Computed values

r2SCAN+rVV10 run on Rb₂Pd₂NpTe₄ in C2/m, no. 12 finished: nearest neighbours (Pd–Te) = 2.67 Å, nearest neighbours (Np–Te) = 3.06 Å, nearest neighbours (Rb–Te) = 3.60 Å
r2SCAN run on NaLi2YCl6 in R3 finished: hole mass (in the ab plane) = 9.7 m_e, hole mass (along c) = 4.3 m_e
r2SCAN run on Ag₆Si₂O₇ in P2₁, no. 4 finished: electrons per atom (filled shells, Ag 4d) = 9.8, band centre from the valence band top (filled shells, Ag 4d) = -2.73 eV, electrons per atom (filled shells, Si 3p) = 0.9, band centre from the valence band top (filled shells, Si 3p) = -5.50 eV, electrons per atom (filled shells, O 2p) = 5.1, band centre from the valence band top (filled shells, O 2p) = -4.06 eV
r2SCAN run on ScTi₂N in Cmmm, no. 65 finished: electrons per atom (filled shells, Sc 3d) = 1.8, band centre from the Fermi level (filled shells, Sc 3d) = -1.16 eV, electrons per atom (filled shells, Ti 3d) = 2.8, band centre from the Fermi level (filled shells, Ti 3d) = -1.32 eV, electrons per atom (filled shells, N 2p) = 4.2, band centre from the Fermi level (filled shells, N 2p) = -4.74 eV
r2SCAN run on 4M-YSeF finished: elastic constant (C46) = -2.0 GPa
r2SCAN+rVV10 run on In₂SnBi in P4/mmm, no. 123 finished: reflectance (450 nm) = 80 %, reflectance (550 nm) = 79 %, reflectance (633 nm) = 77 %, reflectance (650 nm) = 77 %
r2SCAN run on Li₂CoSnS₄ in Pc, no. 7 finished: mean electron mass = 3.30 electron masses
r2SCAN run on Mn₅Sb₄ in P-6m2, no. 187 finished: energy of formation = -0.11 eV per atom